crystal & symmetry & case & functional & remark & result \\
\hline
the reaction HCl* → Cl* + H* on Rh(111) precovered with 4.0 Cl per nm² & - & 1.01 nm² cell & harmonic transition-state theory on rev-vdW-DF2 & this method missed its lab check on clean surfaces' barriers; an adsorbed state may be short-lived; the saddle is mainly another motion than the bond's breaking & log10 of the forward rate coefficient in s⁻¹ at 200 °C 13.0; log10 of the forward rate coefficient in s⁻¹ at 300 °C 13.1; log10 of the forward rate coefficient in s⁻¹ at 400 °C 13.0 \\
HfZrO4 & Pc & Al on Zr's site next to a vacancy of O, polar orthorhombic phase, Hf and Zr in alternate (001) planes, charge +2, spin 1/2, on the O site with 2 Hf and 2 Zr at a mean 2.19 Å, about C1 symmetry, nucleus: Hf with 7 O at 2.02 to 2.34 Å, 2.34 Å from the atom with the most spin & HSE06 & the isotropic part lacks core polarization & ¹⁷⁷Hf isotropic hyperfine parameter a_iso -7.73 MHz; ¹⁷⁷Hf anisotropic hyperfine parameter b (A∥ = a + 2b) 0.24 MHz \\
clean (111) surface of copper & - & reaction [C4H9S]* + HfCp(NMe2)3 → NMe2* + [C4H9S]Hf(C5H5)(NMe2)2* (HfCp(NMe2)3 = (cyclopentadienyl)tris(dimethylamido)hafnium) at a full inhibitor layer of diethyl sulfide (bound by Et2S → C4H9S* + ½ H2; 2.7 per nm²), less one molecule per cell,, 1.48 nm² slab cell, gas phase at 10 Pa & transition-state theory on r2SCAN+rVV10 & not checked against measurements; an unconfirmed saddle; with estimated vibrations & log10 of the attempt frequency for reaction from the adsorbed state in s⁻¹ at 250 °C 12.7; decadic logarithm of the rate coefficient in s⁻¹ for reaction out of the adsorbed state at 250 °C -5.4 \\
hydroxylated α-Al2O3(0001), with 15.3 bridging OH per nm² & - & reaction O-SiMe3* + AlMe3 → O-AlMe2* + SiMe4 (inhibitor's displacement; following O-H* + SiMe3(NMe2) → O-SiMe3* + HNMe2; the grafted Si is bonded to one O of the surface), 1.37 nm² cell & HSE06-D3(BJ)//r2SCAN+rVV10 & not checked against measurements; other bonds change too & reaction energy from separated reactants to separated products -1.10 eV; ΔE_rxn from the separated reactants to the adsorbed products, prior to desorption -1.69 eV; energy of desorption of the gaseous product 0.59 eV \\